DFT results

monoclinic Ba4Br2GeSe (P2/m) / r2SCAN+rVV10 / energy of formation: -1.80 eV per atom
orthorhombic CrMn5Ta6 (Cmmm) / r2SCAN meta-GGA / states at the Fermi level: 0.48 per eV per atom